Calculated properties

crystal; space group; system; method; volume [A^3/atom]
In3P2As; P-3m1; +0.5% uniaxial strain along [0001]; GFN1-xTB (tight binding); 19.8
Hg2MgTe3; P3m1; -; PET-OMAD-S (machine-learned potential); 34.2